Calculated properties

Compound & Space group & System & Method & Remark & Result \\
\hline
Al2Cu & P-3m1 & neutral Cu interstitial, under +2% of biaxial strain in the (0001) plane ({111} on the underlying cubic axes), 27-atom cell & PBE+D3 & doubtful & density of states within about 0.4 eV of the Fermi level 0.293 states/eV per atom \\
In2GaAl3P5N & P31m & - & SevenNet-0 (machine-learned potential) & - & bulk modulus 80 GPa \\
Ti2ZnSn & Pmmm & (110) surface, 11.8 Å film & PW91 & - & density of states within about 0.2 eV of the Fermi level 1.060 states/eV per atom \\
ordered Cd$_{0.5}$Zn$_{0.5}$Se & R3m & (11$\bar{2}$0) facet, 8.3 Å thick layer & HSE06@PBE & - & ionization energy 6.33 eV \\